Computed values

* OH-terminated amorphous HfO₂ (6.7 OH nm⁻²), reaction O-H* + MoCl5 → O-MoCl4* + HCl at a full inhibitor layer of butylphosphonic acid (bound by BuPO3H2 + OH* → PC4H10O3* + H2O; 3.3 per nm²), 1.19 nm² periodic slab model: optB88-vdW//r²SCAN+rVV10 (remark: not checked against measurements; one patch of a glass that a learned potential made) energy of the adsorbed products relative to the separated reactants -0.44 eV
* am-InGaZnO₄, Ga atom (bonded to 5 O; to 4 O without the defect; 3.34 Å from the defect) at an O vacancy holding one H (charge +1; as H on metal; the missing O was bonded to 1 In, 1 Ga and 2 Zn; nearest metals Ga at 1.9 Å, In at 2.3 Å, Zn at 2.6 Å, Zn at 3.1 Å and In at 3.6 Å): DFT (r2SCAN) (remark: not checked against measurements; a learned potential made the glass; includes a lasting rearrangement of the glass; without the cell's charged background, about 0.2 eV higher per unit of positive charge; with the core hole its sign may differ) initial-state chemical shift of the Ga 1s binding energy from its mean in the defect-free film -0.18 eV, Ga 1s binding energy shift in the initial-state approximation, relative to the same atom without the defect 0.05 eV
* (11-24)[1-100] symmetric tilt grain boundary in AlB2-type TiB2: DFT (r2SCAN) (remark: a lower structure may exist) minimum B–B separation 1.70 Å, nearest-neighbor B-Ti distance (shortest) 2.21 Å, minimum Ti–Ti separation 2.61 Å
* Ti(OiPr)4 adsorbed on bare bixbyite In2O3(111), molecular adsorption, coverage 0.56 nm⁻²: r²SCAN+rVV10 E_def,surf 0.31 eV, deformation energy of the adsorbate 0.99 eV, interaction term of the adsorption energy, with adsorbate and surface in their deformed geometries -4.48 eV, nonlocal correlation contribution to the adsorption energy (dispersion) -1.03 eV
* clean (110) surface of tungsten, reaction MoO2Cl2 → MoO2Cl2* (between the inhibitors) at a full inhibitor layer of pyridine (bound by pyridine → C5H4N* + ½ H2; 4.7 per nm²), less one molecule per cell,, 1.48 nm² surface unit cell, gas-phase pressure of 10 Pa: transition-state theory on r²SCAN+rVV10 (remark: not checked against measurements; from a constrained structure, not a true saddle; the inhibitors move aside, over an unknown barrier; the top may be a constrained point on the way into the layer; with estimated vibrations) log10 of the frequency factor for reaction of the adsorbed molecule in s⁻¹ at 400 °C 13.6, log10 k_fwd (k_fwd in s⁻¹, adsorbed reactant) at 400 °C 2.8
* SiCl3CH3 adsorbed on Cu(111): optB88-vdW//rev-vdW-DF2 (remark: the same calculation in rev-vdW-DF2 missed its lab check on binding energies) adsorption Gibbs free energy ΔG_ads(T, p) at T = 200 °C and p = 10 Pa, harmonic approximation 0.67 eV, adsorption Gibbs free energy ΔG_ads(T, p) at T = 300 °C and p = 10 Pa, harmonic approximation 0.90 eV, adsorption Gibbs free energy ΔG_ads(T, p) at T = 400 °C and p = 10 Pa, harmonic approximation 1.14 eV
* gaseous PdBr2, name: palladium dibromide: B2GP-PLYP-D3(BJ)//ωB97X-D3(BJ) (remark: not checked against measurements) AIE (cation rearranges) 9.45 eV, vertical electron affinity 2.77 eV, EA (adiabatic) 3.99 eV, vertical electron detachment energy of the anion 4.39 eV
* gaseous Ta(iPr)Cl4, name: tetrachloro(isopropyl)tantalum: ωB97M-V//ωB97X-D3(BJ) Ta-centred 5d character of the orbital holding the additional electron in the structurally relaxed anion 73 %, Cl-centred 3p character of the orbital holding the additional electron in the structurally relaxed anion 19 %, excess-electron orbital weight outside the occupied free-atom shells (relaxed anion) 6 %, excess-electron orbital RMS radius (optimised anion) 1.7 Å
* CH₂CO* fragmentation step giving CH₂* + CO* on an Rh(211) slab: rev-vdW-DF2 (remark: not checked against measurements) reaction energy E_rxn, non-interacting separate adsorbates -0.66 eV
* OH-terminated amorphous Al₂O₃ (7.2 OH nm⁻²), MoOCl4 adsorbed on a full inhibitor layer of bis(dimethylamino)dimethylsilane (bound by SiMe2(NMe2)2 + H* → SiC4H12N* + C2H7N; 1.8 per nm²), less one molecule per cell,, 1.11 nm² periodic slab model: transition-state theory on optB88-vdW//r²SCAN+rVV10 (remark: not checked against measurements; one patch of a glass that a learned potential made; the slab has a lower form; with estimated vibrations) Arrhenius activation energy of molecular desorption at 400 °C 1.00 eV, log10 k_des (k_des in s⁻¹) for desorption of the intact molecule at 250 °C 7.9, log10 k_des (k_des in s⁻¹) for desorption of the intact molecule at 400 °C 10.1, log10 k_des (k_des in s⁻¹) for desorption of the intact molecule at 550 °C 11.4
* gas-phase dissociative electron attachment e⁻ + SnHEt → SnH + C2H5⁻: CCSD(T)//ωB97X-D3(BJ) (remark: not checked against measurements) thermodynamic energy threshold E_thr at 0 K 2.36 eV
* adsorbed Mo(CO)₂ on Mo(110): rev-vdW-DF2 (remark: this method missed its lab check) E_form using solid Mo and CH₄, H₂O and H₂ gases as references 1.98 eV
* P-4m2 phase of Si₃Ge with boron substituted for 2.08% of its silicon atoms (7.5×10²⁰ dopants per cm³), ordered alloy, periodic array of neutral dopants, site beside 4 Si, at the undoped r2SCAN lattice, site symmetry -42m, no spin-orbit coupling: LAK on r²SCAN geometries (remark: not checked against measurements; another form is close in energy, and other methods may prefer it) energy difference between the valence band edge and the Fermi level (Ev − EF) 0.277 eV, depth of the Fermi level below the CBM 1.156 eV
* 4H-SiC (space group P6₃mc, hexagonal), native C interstitial complexed with P replacing Si (Cᵢ–P_{Si}), 4H polytype, charge -1, C1 but nearly Cs symmetry, local vibrational mode: the highest of 3, an asymmetric C-C-P stretch: HSE06 at r²SCAN's lattice mode frequency (harmonic) 1430 1/cm
* reaction Ti(CH3)Cl3(g) + 21/2 SiH2Cl2(g) → TiSi2(s) + SiCl3CH3(g) + 6 SiHCl3(g) + 3/2 SiCl2(g) + 15/2 H2(g): rev-vdW-DF2 (remark: this method missed its lab check, putting depositions too far uphill) ΔE_rxn (electronic) 0.36 eV, reaction free energy at 200 °C with each gas at 1 bar -1.80 eV, reaction free energy at 300 °C with each gas at 1 bar -2.18 eV, reaction free energy at 400 °C with each gas at 1 bar -2.58 eV
* polar orthorhombic (Pca21) HfO2 with Y on 6.25% of the cation sites and compensating vacancies on 1.56% of the O sites, (001) film at +2% biaxial strain, one quasi-random Hf30Y2O63 cell, single domain, axis 1 the long one and 3 along the polarization as counted from fluorite: DFT (LDA) (remark: not checked against measurements) clamped-film piezoelectric coefficient d33,f along the film normal -5.44 pm/V
* the gas-phase reaction Mo(CO)5 + HOSiH2OSiH2OH → MoH(OSiH2OSiH2OH)(CO)5, second reactant: a molecular model of a pair of neighbouring silanols; surface modeled: silica: ωB97M-V//ωB97X-D3(BJ) (remark: not checked against measurements; the product's new H bridges the metal and a ligand's carbon) ΔH_rxn at 298 K 6.9 kJ/mol, ΔGr at 1 bar and 100 °C 75.6 kJ/mol, ΔGr at 1 bar and 200 °C 94.8 kJ/mol, ΔGr at 1 bar and 300 °C 113.9 kJ/mol, ΔGr at 1 bar and 400 °C 132.9 kJ/mol
* ordered Ga₀.₁₂₅Al₀.₈₇₅N (space group Cm, monoclinic), Cr interstitial (Crᵢ), alloy with ordered site occupancies: r²SCAN with HSE06 band edges (remark: a lower state may be missing; less sure for a partly filled d or f shell; an unsure finite-size correction; the host's gap may be too narrow) (+2/+3) thermodynamic transition level above the valence band edge 1.93 eV, (+2/+3) thermodynamic transition level below the conduction band edge 3.30 eV, (+1/+2) thermodynamic transition level above the valence band edge 2.85 eV, (+1/+2) thermodynamic transition level below the conduction band edge 2.38 eV
* gaseous Ir(C5Me5)(CO), name: carbonyl(pentamethylcyclopentadienyl)iridium: r²SCAN-D4//ωB97X-D3(BJ) (remark: not checked against measurements) vertical electron detachment energy of the anion 1.44 eV
* decomposition of surface-bound SiCl₃F to SiCl₃* and F* on Ru/Si-terminated CsCl-type RuSi (110): harmonic transition-state theory on r²SCAN+rVV10//rev-vdW-DF2 (remark: the same calculation in rev-vdW-DF2 missed its lab check on barriers; the path may rise further; only an estimate, as no saddle converged) log10 of the rate constant of the forward reaction in s⁻¹ at 200 °C 3.5, log10 of the rate constant of the forward reaction in s⁻¹ at 300 °C 5.0, log10 of the rate constant of the forward reaction in s⁻¹ at 400 °C 6.1, log10 of the reverse rate constant in s⁻¹ at 300 °C, per site at unit coverages 0.5, log10 of the reactive sticking probability at 300 °C -7.2
* α-cristobalite SiO2(101) with 4.9 single silanols per nm², band of the Si-O stretch of OH bonded to Si (mixed with the bend of OH bonded to Si; motion of the slab's own bonds; 4 modes per cell) at the reacting site before the step O-H* + Hf(MeCp)2Me(OMe) → O-Hf(MeCp)2(OMe)* + CH4, 1.6 nm² cell: rev-vdW-DF2 (remark: such values missed their lab check in r2SCAN+rVV10) intensity-weighted mean harmonic frequency 893 1/cm
* MnI⁺ → Mn⁺ + I in the gas phase: ωB97M-V//ωB97X-D3(BJ) (remark: not checked against measurements; includes a large, rough spin-orbit shift) 0 K dissociation energy 2.03 eV
* AlN(0001), with NH2 on three in four of the top Al atoms and NH3 on the rest, carrying the product of Ru(tmm)(CO)3 → Ru(tmm)(CO)2* + CO, reaction Ru(tmm)(CO)2* + H2 → Ru(tmm)(CO)2(H2) (which leaves the surface), 1.00 nm² periodic slab model: optB88-vdW//r²SCAN+rVV10 (remark: not checked against measurements; the polar slab has an unscreened field; the precursor's own reaction is doubtful) activation energy Ea referenced to the adsorbed state 0.80 eV, energy of the transition state with respect to the separated reactants 0.68 eV, energy of the adsorbed products relative to the separated reactants 0.04 eV, overall energy change of reaction from isolated reactants to isolated products 0.65 eV, desorption energy of the gaseous by-product 0.61 eV
* amorphous In-Ga-Zn oxide (In:Ga:Zn = 1:2:1), O atom (bonded to 1 In, 1 Ga and 1 Zn; 3.45 Å from the defect) at interstitial H (charge -1; as H on metal; nearest metals Zn at 1.8 Å, In at 1.9 Å, Zn at 2.8 Å, Ga at 3.0 Å and Zn at 3.2 Å): HSE06 on r²SCAN geometries (remark: such values missed their lab check; a learned potential made the glass; usually not the lowest form at this charge; includes a lasting rearrangement of the glass) oxygen-17 quadrupolar coupling C_Q 5.23 MHz